Simulation summary

When the 119Sn Mössbauer spectrum of NaLi5Sn4 [R3m] is calculated with r²SCAN, the mean isomer shift δ with respect to CaSnO3 or SnO2 is 2.16 mm/s.
We ran r²SCAN on the 119Sn Mössbauer spectrum of Y3Cu6Sn5 [Immm] and found that its mean isomer shift δ with respect to CaSnO3 or SnO2 is 1.69 mm/s.
We ran r²SCAN on the 119Sn Mössbauer spectrum of monoclinic intermetallic Sr2Ni5Sn4 [C2/m] and found that its mean isomer shift δ with respect to CaSnO3 or SnO2 is 1.83 mm/s.
When the 119Sn Mössbauer spectrum of monoclinic intermetallic SrSnBi [Cm] is calculated with r2SCAN+rVV10, the mean isomer shift δ with respect to CaSnO3 or SnO2 is 2.30 mm/s.
When the 119Sn Mössbauer spectrum of monoclinic strontium tin sulfide (SrSn3S4) [Pm] is calculated with r2SCAN+rVV10, the mean isomer shift δ with respect to CaSnO3 or SnO2 is 3.23 mm/s.
We ran r2SCAN+rVV10 on the 119Sn Mössbauer spectrum of monoclinic tin fluoride (Sn7F16) [C2/c] and found that its mean isomer shift δ with respect to CaSnO3 or SnO2 is 3.13 mm/s.
When the 119Sn Mössbauer spectrum of rhombohedral intermetallic Pd2AuSn4 [R-3m] is calculated with r²SCAN, the mean isomer shift δ with respect to CaSnO3 or SnO2 is 2.17 mm/s.
When the 119Sn Mössbauer spectrum of tetragonal intermetallic Sr2Au4GaSn3 [P-4m2] is calculated with r²SCAN, the mean isomer shift δ with respect to CaSnO3 or SnO2 is 1.90 mm/s.
When the 119Sn Mössbauer spectrum of orthorhombic intermetallic TbFe6Sn6 [Cmcm] is calculated with r²SCAN, the mean isomer shift δ with respect to CaSnO3 or SnO2 is 1.77 mm/s.
We ran r²SCAN on the 119Sn Mössbauer spectrum of orthorhombic strontium calcium tin nitride (Sr5Ca2Sn3N2) [Cmmm] and found that its mean isomer shift δ with respect to CaSnO3 or SnO2 is 1.98 mm/s.
We ran r²SCAN on the 119Sn Mössbauer spectrum of tetragonal intermetallic BaIrSn3 [I4mm] and found that its mean isomer shift δ with respect to CaSnO3 or SnO2 is 2.10 mm/s.
When the 119Sn Mössbauer spectrum of tetragonal intermetallic Ni12InSn3 [P4/mmm] is calculated with r²SCAN, the mean isomer shift δ with respect to CaSnO3 or SnO2 is 1.41 mm/s.
When the 119Sn Mössbauer spectrum of tetragonal intermetallic Sr2Au3AlSn4 [P-4m2] is calculated with r²SCAN, the mean isomer shift δ with respect to CaSnO3 or SnO2 is 1.96 mm/s.
When the 119Sn Mössbauer spectrum of Ca2Y3Sn4 [P21/c] is calculated with r²SCAN, the mean isomer shift δ with respect to CaSnO3 or SnO2 is 1.86 mm/s.
When the 119Sn Mössbauer spectrum of Zr2Ta4Sn3C3 [C2/c] is calculated with r²SCAN, the mean isomer shift δ with respect to CaSnO3 or SnO2 is 1.93 mm/s.
We ran r²SCAN on the 119Sn Mössbauer spectrum of tetragonal strontium magnesium tin germanide (Sr2Mg4Sn3Ge) [P-4m2] and found that its mean isomer shift δ with respect to CaSnO3 or SnO2 is 1.93 mm/s.
We ran r²SCAN on the 119Sn Mössbauer spectrum of orthorhombic intermetallic La3Pt4Sn4 [Immm] and found that its mean isomer shift δ with respect to CaSnO3 or SnO2 is 1.65 mm/s.
When the 119Sn Mössbauer spectrum of monoclinic intermetallic Sr2Pt2GaSn3 [Cm] is calculated with r²SCAN, the mean isomer shift δ with respect to CaSnO3 or SnO2 is 2.02 mm/s.
We ran r²SCAN on the 119Sn Mössbauer spectrum of tetragonal intermetallic La2RhSn8 [P4/mmm] and found that its mean isomer shift δ with respect to CaSnO3 or SnO2 is 2.37 mm/s.
When the 119Sn Mössbauer spectrum of CaNiSn2 [P21/m] is calculated with r²SCAN, the mean isomer shift δ with respect to CaSnO3 or SnO2 is 1.85 mm/s.
When the 119Sn Mössbauer spectrum of Mg4Pd2Sn3 [C2/m] is calculated with r²SCAN, the mean isomer shift δ with respect to CaSnO3 or SnO2 is 2.02 mm/s.
We ran r²SCAN on the 119Sn Mössbauer spectrum of Ca4Ga2Sn5 [P2/m] and found that its mean isomer shift δ with respect to CaSnO3 or SnO2 is 2.26 mm/s.
When the 119Sn Mössbauer spectrum of La2Pt4GaSn3 [P-4m2] is calculated with r²SCAN, the mean isomer shift δ with respect to CaSnO3 or SnO2 is 1.57 mm/s.
When the 119Sn Mössbauer spectrum of CaRh2Sn2 [P4/nmm] is calculated with r²SCAN, the mean isomer shift δ with respect to CaSnO3 or SnO2 is 1.68 mm/s.
When the 119Sn Mössbauer spectrum of Ba2NiRh3Sn4 [P-4m2] is calculated with r²SCAN, the mean isomer shift δ with respect to CaSnO3 or SnO2 is 1.84 mm/s.
When the 119Sn Mössbauer spectrum of tetragonal strontium palladium tin germanide (Sr2Pd4Sn3Ge) [P-4m2] is calculated with r²SCAN, the mean isomer shift δ with respect to CaSnO3 or SnO2 is 1.87 mm/s.
When the 119Sn Mössbauer spectrum of orthorhombic Sn2Se2S [Cmc21] is calculated with r2SCAN+rVV10, the mean isomer shift δ with respect to CaSnO3 or SnO2 is 3.00 mm/s.
When the 119Sn Mössbauer spectrum of RhPd3Sn2 [Pmc21] is calculated with r²SCAN, the mean isomer shift δ with respect to CaSnO3 or SnO2 is 1.52 mm/s.
When the 119Sn Mössbauer spectrum of monoclinic manganese chromium tin oxide (Mn3Cr3Sn2O16) [Cm] is calculated with r²SCAN, the mean isomer shift δ with respect to CaSnO3 or SnO2 is 0.20 mm/s.
We ran r²SCAN on the 119Sn Mössbauer spectrum of orthorhombic intermetallic SrRh2Sn4 [Pnma] and found that its mean isomer shift δ with respect to CaSnO3 or SnO2 is 1.95 mm/s.
When the 119Sn Mössbauer spectrum of Ca2Ni4Sn3Ge [P-4m2] is calculated with r²SCAN, the mean isomer shift δ with respect to CaSnO3 or SnO2 is 1.76 mm/s.
We ran r²SCAN on the 119Sn Mössbauer spectrum of tetragonal intermetallic Sr2MgAg3Sn4 [P-4m2] and found that its mean isomer shift δ with respect to CaSnO3 or SnO2 is 2.04 mm/s.